First-principles data

With MACE-MPA-0 (machine-learned potential), we obtain for Mo₂Sb₃ (space group #167) a single-crystal elastic constant C44 of 85.11 GPa and a Poisson's ratio (Hill) of 0.366.
With PET-OMAD-S (machine-learned potential), we obtain for Ti3VC2N2 (space group R-3m) a single-crystal elastic constant C44 of 198.3 GPa, a Poisson's ratio (Hill) of 0.240, a longitudinal wave speed c_L in a polycrystal of 9.554 km s⁻¹, a speed of sound (shear waves, polycrystal) of 5.588 km s⁻¹ and a Debye temperature from elastic wave velocities of 878.1 K.